Simulation summary

Hf3ZrO8 [I-42m]
functional: MS0
formation energy: -3.70 eV/atom

BaSr3Zn2As2Sb2 [Pm]
functional: HSE06
formation energy: -1.00 eV/atom

Mg2CuInSe4 [I-42m]
functional: r²SCAN
formation energy: -1.00 eV/atom

Ti3TaAl4 [C2]
functional: r²SCAN
formation energy: -0.33 eV/atom